Q: What does r2SCAN give for CoAsTe (Pmn2$_1$) (remark: doubtful)?
A: The intrinsic resistivity at 300 K is 31.9 μΩ-cm.

Q: What does PBEsol give for InCu$_2$BSe$_4$ (I-4)?
A: The ΔE$_f$ is -0.24 eV/atom.

Task: estimate the PBE0-1/3 result for ordered Ga$_{0.25}$Al$_{0.75}$Sb$_{0.75}$As$_{0.25}$ (Pmm2) (+0.75% biaxial strain in the (100) plane).
Answer: computed minimum direct band gap 2.334 eV, strain-induced change in total energy 1.281 meV/atom and direction-averaged in-plane stress σ$_{ip}$ (positive for tension) 0.997 GPa

Q: What does LDA give for Ir$_3$Nb$_2$ (Immm)?
A: The atomic volume is 15.1 Å^3/atom.